Crystal & Space group & Case & Functional & Electron work function [eV] \\
\hline
Ag$_2$CuSn & P2$_1$/m & (010) surface plane, 9.1 Å film & DFT-PBE & 4.38 \\